Simulation summary

[ωB97M-V//r2SCAN+rVV10] amorphous HfO2 with 6.7 OH per nm², reaction [C5H7O2]* + HfCpCl3 → Cl* + [C5H7O2]Hf(C5H5)Cl2* (HfCpCl3 = trichloro(cyclopentadienyl)hafnium) at a full inhibitor layer of acetylacetone (enol) (bound by Hacac + OH* → C5H7O2* + H2O; 3.3 per nm²), 1.19 nm² cell (remark: not checked against measurements; in the adsorbed product the ligand only bridges to the surface; one patch of a glass that a learned potential made): reaction energy (from the separated reactants to the adsorbed products) = -0.39 eV
[transition-state theory on rev-vdW-DF2//r2SCAN+rVV10] bare TiN(100), reaction Mo(CO)6 → Mo(CO)5* + CO* at a full inhibitor layer of pyrrole (bound by pyrrole → C4H4N* + ½ H2; 3.9 per nm²), 1.78 nm² cell, gas at 10 Pa (remark: not checked against measurements; from a constrained structure, not a true saddle; the inhibitors move aside, over an unknown barrier; the product can fall back, so it assumes a further step that takes 1 s; with estimated vibrations): log10 of the net rate per site in s⁻¹, ignoring competing reactions (150 °C) = -25.3, log10 of the net rate per site in s⁻¹, ignoring competing reactions (250 °C) = -22.1, log10 of the net rate per site in s⁻¹, ignoring competing reactions (350 °C) = -21.1